formula & space group & system & theory & remark & electronic DOS in a window of about ±0.4 eV centered on the Fermi energy [states/eV per atom] \\
\hline
Nb$_4$B$_2$SnS & No. 38 & - & PBEsol & doubtful: the average over energy may be far from the value at the Fermi level itself, and can even change the other way & 0.410 \\
TaHf$_7$C$_6$N$_2$ & No. 8 & neutral vacant C site ($\mathrm{Va_{C}}$) (site 4 of 6), 48-atom cell & PBEsol & - & 0.198 \\
Zn$_3$PdPt$_2$Zr$_3$ & No. 157 & substitutional Al impurity at the Zn site ($\mathrm{Al_{Zn}}$), 1 in 9 & r²SCAN & - & 0.581 \\
TiAl3-type InPd$_3$ & No. 139 & - & PBEsol & doubtful: the average over energy may be far from the value at the Fermi level itself, and can even change the other way & 0.595 \\